Computed values

formula; space group; theory; work function [eV]
LaMg2Ni9(01-15); R-3m; r²SCAN; 3.67